Computed values

Calculations on GeH4 adsorbed on amorphous SiO2 after drying, with exposed, strained Si and a free OH coverage of 1.4 per nm² (A = 1.45 nm² per cell) with optB88-vdW//r2SCAN+rVV10 (remark: not checked against measurements; one patch of a glass that a learned potential made; the slab has a lower form) yield a molecular adsorption energy (negative if bound) of -0.42 eV.